DFT results

[r2SCAN] Heusler Ru2MnGa (space group Fm-3m): density = 10.25 g/cm³, energy above competing phases = -73 meV/atom, cohesive energy = 5.00 eV/atom, states at Fermi level = 0.43 per eV per atom